Calculated properties

GaSi3C3N in No. 6 was studied in DFT-r2SCAN, where its single-axis rms displacement u_rms (Ga, 298 K) equals 0.054 Å, its single-axis rms displacement u_rms (Si, 298 K) equals 0.050 Å, its single-axis rms displacement u_rms (C, 298 K) equals 0.055 Å and its single-axis rms displacement u_rms (N, 298 K) equals 0.056 Å.

Ag6MgF8 in R-3 was studied in DFT-r2SCAN, where its single-axis rms displacement u_rms (Ag, 298 K) equals 0.141 Å, its single-axis rms displacement u_rms (Mg, 298 K) equals 0.101 Å and its single-axis rms displacement u_rms (F, 298 K) equals 0.142 Å.